First-principles data

We ran PBE on ordered Zn₀.₅Hg₀.₅Se (P-4m2, #115) and found that its E_mix (ref. ZnSe and HgSe, both F-43m) is 18.16 meV atom⁻¹.